GGA-PBEsol gives the (001) surface plane of orthorhombic MgTbNi [#63] (3.9 Å film) a specific surface energy of 1.2 J m-2.
MACE-MPA-0 (machine-learned potential) predicts that the (100) surface plane of tetragonal Pb$_{4}$SnSe$_{2}$Te$_{3}$ [#107] (4.4 Å film) has a specific surface energy of 0.1 J m-2.
GGA-PBEsol predicts that rhombohedral AlMgZnSbO$_{6}$ [#146] has an average high-frequency dielectric constant of 4.006, a mean long-wavelength refractive index of 2.002 and a Δn (n$_{e}$ − n$_{o}$) of -0.014.
r²SCAN predicts that the (101) surface plane of tetragonal CaCo$_{2}$Sn$_{2}$ [#139] (11.7 Å film) has a mean nearest-neighbour (NN) spacing of 2.540 Å, a film thickness measured between the outermost atomic centers of 11.27 Å and a shortest nearest-neighbor distance of 2.389 Å.
GGA-PBEsol gives a neutral O vacancy (V$_{\mathrm{O}}$) (site 1 of 2) in rhombohedral CdIn$_{2}$SnO$_{6}$ [#146] (30-atom cell, from the pure elements) a formation enthalpy of 3.6 eV.
HSE predicts that a neutral Pt vacancy (V$_{\mathrm{Pt}}$) (site 1 of 7) in monoclinic Ru$_{5}$Pt$_{7}$ [#8] (36-atom cell) has a density of electronic states g(E) within roughly 0.4 eV on either side of the Fermi level of 0.708 states/eV per atom.
r²SCAN gives tetragonal TaNbC$_{2}$ [#129] an a-axis length of 3.165 Å and a cell parameter along the c axis of 8.926 Å.
r²SCAN predicts that monoclinic AgTl$_{3}$Te$_{2}$ [#14] has an a-axis length of 11.22 Å, a lattice constant b of 7.653 Å and a cell parameter along the c axis of 9.910 Å.